MnO₃Si [R3̄, #148] by r2SCAN → formation energy from the elements -2.51 eV per atom [measured: MnO3Si (rhodonite, P-1): formation enthalpy -1321.6 kJ/mol (298.15 K)]
scandium silicide (ScSi₂) [Cmcm, #63] by r2SCAN → formation energy from the elements -0.52 eV per atom